Computed values

Ti2NbSi2 (P4/mbm), +3% [110] uniaxial strain
functional: r2SCAN
remark: without LO-TO splitting
top zone-centre optical mode: 472 cm⁻¹

BaSr2In4O9 (R32)
functional: r2SCAN
highest zone-center phonon frequency of the computed cell: 673.9 cm⁻¹

LaYGaGe (Amm2)
functional: PBEsol
B_0: 69 GPa

K5LiO2Po (P4/mmm)
functional: PBEsol
hole effective mass (harmonic mean over directions): 2.042 m_0
isotropic shear modulus μ (Hill approximation): 8.09 GPa
polycrystalline Young's modulus (Hill): 21.56 GPa
C11: 40.77 GPa
C12: 9.43 GPa

MnPt5 (Cmmm)
functional: LDA
density of states within about 0.2 eV of the Fermi energy: 1.138 states/eV per atom
spin polarisation in the vicinity of the Fermi level: 23.24 %
maximum local spin moment: 3.572 μB

SnGeSi (P3m1), under biaxial strain of -2% in the (0001) plane
functional: GFN1-xTB (tight binding)
atomic volume: 25.4 A^3/atom

Ti2S (P-3m1), at the lattice parameters of Zr2S
functional: r2SCAN+SOC
remark: doubtful
average electron speed at the Fermi level: 1.987 10⁵ m/s

Y2TeSeH2 (P-6m2)
functional: HSE06
theoretical electronic band gap: 2.27 eV

Pt3Cd (Pm-3m), -1.6% biaxial strain in the (001) plane
functional: PBEsol
theoretical electronic band gap: 0.00 eV

ZrPdSn (F-43m)
functional: GW (G0W0 from PBEsol)
theoretical minimum vertical band gap: 1.555 eV

GaGeSb (R-3m)
functional: MACE-MPA-0 (machine-learned potential)
remark: without LO-TO splitting
top zone-centre optical mode: 238 cm⁻¹

BeCd3S4 (P-43m)
functional: r2SCAN
directionally averaged lattice thermal conductivity κ_L at 300 K: 7.915 W/(m·K)
Tr(κ_L)/3 at 300 K with zero isotopic mass variance: 8.219 W/(m·K)

K2NaH3F6 (C2/m)
functional: PBEsol
aggregate shear-wave velocity V_S: 1.845 km s⁻¹
Debye temperature from elastic constants: 250.8 K

tantalum trialuminide (P4/mmm)
functional: PBEsol
C13: 45.53 GPa
C33: 210.6 GPa
C44: 37.01 GPa
isotropic Poisson ratio (VRH): 0.328
longitudinal acoustic velocity (polycrystalline average): 5.117 km s⁻¹
aggregate shear-wave velocity V_S: 2.587 km s⁻¹

MgPb2I6 (C2/m)
functional: HSE06+D3(BJ)
theoretical minimum vertical band gap: 3.244 eV
hole effective mass (harmonic mean over directions): 0.572 m_0
isotropic shear modulus μ (Hill approximation): 8.10 GPa
polycrystalline Young's modulus (Hill): 21.09 GPa
isotropic Poisson ratio (VRH): 0.302

ScNi4Au (F-43m)
functional: r2SCAN
atomic volume: 12.8 A^3/atom